Computed values

When Yb on a Ge(110) substrate is calculated with DFT-r2SCAN, the interface energy E_int is -1.81 J/m^2.